DFT results

isolated Hf atom on substrate-free 1H-MoS₂ single layer with a same-side S vacancy pair on nearest-neighbour sites of the upper face, at the top of the penetration barrier / r2SCAN+rVV10 / height above the sheet's mid-plane 0.40 Å / Bader charge of Hf 1.39 e / Hirshfeld moment of Hf 0.00 μB / net spin moment 0 μB / shortest Hf-S distance 2.45 Å / shortest Hf-Mo distance 2.51 Å